Computed values

DFT (r2SCAN) run on Na₅LiB₆O₁₂ (C2, no. 5) finished: energy of formation = -2.43 eV/atom
r2SCAN+rVV10 run on Hg₄PoTe₃ (Cm, no. 8) finished: energy of formation = -0.12 eV/atom
r2SCAN+rVV10 run on CuTiO₂(TeO₃) (P2₁/c, no. 14) finished: energy of formation = -1.83 eV/atom
r2SCAN+rVV10 run on GaHfSbO₆ (Pna2₁, no. 33), no spin finished: energy of formation = -2.51 eV/atom
r2SCAN+U+rVV10 run on Cu2ZnSi4CO12F2 (P-1) finished: energy of formation = -2.37 eV/atom
DFT (r2SCAN) run on Ti6Fe7Zn5 (P-3m1), no spin finished: energy of formation = 0.01 eV/atom
r2SCAN+rVV10 run on Ag₃Ga₂P₃ (P1, no. 1) finished: energy of formation = -0.20 eV/atom
DFT (r2SCAN) run on ZnTaN₂ (P3m1, no. 156) finished: energy of formation = -0.64 eV/atom
r2SCAN+rVV10 run on MnTi₂Te₄ (P-3m1, no. 164) finished: energy of formation = -0.70 eV/atom
DFT (r2SCAN) run on Mn₃Cu₄Si (R-3m, no. 166) finished: energy of formation = -0.03 eV/atom
r2SCAN+rVV10 run on Cd₂AsSe₄F (P1, no. 1) finished: energy of formation = -0.74 eV/atom
DFT (r2SCAN) run on RbCeHgO₃ (P-1, no. 2) finished: energy of formation = -2.27 eV/atom
r2SCAN+rVV10 run on Cu₂HgSn₂O₄ (P2₁/c, no. 14) finished: energy of formation = -1.20 eV/atom
DFT (r2SCAN) run on MgScAlSiN₄ (Pc, no. 7) finished: energy of formation = -1.54 eV/atom
DFT (r2SCAN) run on BaYO(BO₃) (P-6, no. 174) finished: energy of formation = -3.29 eV/atom
r2SCAN+rVV10 run on CuSb (P6₃/mmc, no. 194) finished: energy of formation = 0.03 eV/atom
r2SCAN+rVV10 run on Bi₂SiTe₅ (P1, no. 1) finished: energy of formation = -0.20 eV/atom
r2SCANh run on Cs₁₀Bi₈Cu₄S₁₉ (R3m, no. 160) finished: energy of formation = -0.81 eV/atom
DFT (r2SCAN) run on Zr₃Pt₂ (I4/mmm, no. 139) finished: energy of formation = -0.83 eV/atom
hybrid DFT (HSE06) run on CrMo₂O₆ (P4₂/mnm, no. 136) finished: energy of formation = -2.01 eV/atom
r2SCAN+rVV10 run on SbB₂O₂F₅ (P-1, no. 2) finished: energy of formation = -2.66 eV/atom
DFT (r2SCAN) run on AgNOF₄ (P4/ncc, no. 130) finished: energy of formation = -0.93 eV/atom
DFT (r2SCAN) run on ordered Mg₀.₂₅Zn₀.₇₅O (I4/mmm, no. 139) finished: energy of formation = -1.90 eV/atom
r2SCAN+rVV10 run on NbMoMn₃P₅ (Pnma, no. 62) finished: energy of formation = -0.71 eV/atom